DFT results

We ran hybrid DFT (HSE06) on an O vacancy with added S near the interface of HfO2/SiO2 on Si0.75Ge0.25(001) strained to Si (0.1 Å into the amorphous SiO2 from interface 1, the upper (001) face of Si0.75Ge0.25 against SiO2) (remark: one site in one model; not checked against measurements) and found that its passivation reaction energy (negative if exothermic) exchanging atoms with orthorhombic S8 (Fermi level at mid-gap of Si0.75Ge0.25) is -0.80 eV and its passivation reaction energy (negative if exothermic) from H2S, releasing H2 (Fermi level at mid-gap of Si0.75Ge0.25) is -0.38 eV.